When a freestanding sheet of Cd₂AsBr (uniaxial strain of +0.8% in the sheet plane, transverse to the shortest primitive vector) is calculated with r²SCAN (remark: doubtful: the result may owe much to the strain of another method's geometry), the ionization energy is 4.52 eV. We ran GGA-PBE on a sheet of WSTe (+0.5% biaxial strain in its plane) (remark: doubtful) and found that its ionization energy is 4.27 eV. When a sheet of WMoSe4 (+1% biaxial strain in its plane) is calculated with HSE, the ionization energy is 5.68 eV. When a freestanding sheet of ordered Sn₀.₅Ge₀.₅O₂ is calculated with GGA-PBE, the ionization energy is 8.40 eV. When a sheet of InS is calculated with GGA-PBE, the ionization energy is 6.36 eV. When a freestanding sheet of WSeTe (+2% equibiaxial in-plane strain) is calculated with GGA-PBE (remark: doubtful), the ionization energy is 4.62 eV. When a freestanding sheet of BiGaTe₃ is calculated with GGA-PBE (remark: doubtful), the ionization energy is 5.03 eV. When a sheet of SnO (+2% uniaxial strain along a shortest lattice vector) is calculated with PBE+D3(BJ), the ionization energy is 5.41 eV. When a freestanding sheet of Ba₅SnO₆ (constrained to the Pb₅SnO₆ lattice) is calculated with HSE06@PBE (remark: doubtful), the ionization energy is 2.26 eV. We ran r²SCAN on a freestanding sheet of In₆TeSSe₄ (uniaxial strain of +1.6% in the sheet plane, transverse to the shortest primitive vector) (remark: doubtful) and found that its ionization energy is 6.05 eV. When a freestanding sheet of hafnium diselenide (+2% equibiaxial in-plane strain) is calculated with HSE, the ionization energy is 6.17 eV. We ran GGA-PBE on a sheet of CaH2O2 (-1.5% biaxial strain in its plane) and found that its ionization energy is 4.88 eV. When a freestanding sheet of SnSSe is calculated with GGA-PBEsol, the ionization energy is 5.76 eV. When a sheet of BiSbTe2Se is calculated with r²SCAN+D3(BJ)-ATM (remark: doubtful), the ionization energy is 5.75 eV. We ran PBE0@PBE on a freestanding sheet of gallium(II) sulfide and found that its ionization energy is 7.13 eV. When a freestanding sheet of ordered Mo₀.₅W₀.₅S₂ is calculated with HSE, the ionization energy is 6.21 eV. We ran optB88-vdW on a sheet of PbSe (remark: doubtful) and found that its ionization energy is 6.58 eV. When a freestanding sheet of GeSb₂Se₂Te₂ (uniaxial strain of -2% in the sheet plane, transverse to the shortest primitive vector) is calculated with rVV10 (remark: doubtful), the ionization energy is 4.50 eV. When a freestanding sheet of Zr₃Cl₄F₂ (εyy = +1.5%, other strain components zero, y in-plane and ⊥ shortest lattice vector) is calculated with PW91, the ionization energy is 4.10 eV. When a freestanding sheet of HfSn₂S₆ is calculated with GGA-PBEsol, the ionization energy is 6.57 eV. We ran PBE0@PBE on a freestanding sheet of zinc oxide and found that its ionization energy is 6.15 eV. When a freestanding sheet of InGaSSe is calculated with PBE+D4, the ionization energy is 5.89 eV. When a freestanding sheet of SnSb₂Te₄ is calculated with r²SCAN, the ionization energy is 4.99 eV. When a freestanding sheet of Ga₆Te₃Se₂S is calculated with r²SCAN+D3(BJ) (remark: doubtful), the ionization energy is 5.84 eV. When a freestanding sheet of MnBi₂S₄ is calculated with GGA-PBEsol, the ionization energy is 5.50 eV. We ran PBE+D3(BJ) on a freestanding sheet of boron phosphide and found that its ionization energy is 5.31 eV. When a sheet of Bi2Sb4Se6Te3 is calculated with r²SCAN, the ionization energy is 5.72 eV. When a freestanding sheet of HfPtS₂Te₂ (uniaxial strain of +3% in the sheet plane, transverse to the shortest primitive vector) is calculated with r²SCAN (remark: doubtful), the ionization energy is 4.64 eV. We ran PBE0@PBE on a freestanding sheet of BiSbTe₃ and found that its ionization energy is 5.78 eV. We ran GGA-PBEsol on a sheet of WS2 (+0.5% uniaxial strain in its plane, at right angles to a shortest lattice vector) and found that its ionization energy is 5.71 eV. When a freestanding sheet of germanium disulfide (εyy = +3%, other strain components zero, y in-plane and ⊥ shortest lattice vector) is calculated with HSE06@PBE, the ionization energy is 6.32 eV. When a freestanding sheet of BiSbSe₂Te (εxx = +4%, other strain components zero, x ∥ shortest lattice vector) is calculated with HSE (remark: doubtful), the ionization energy is 6.05 eV.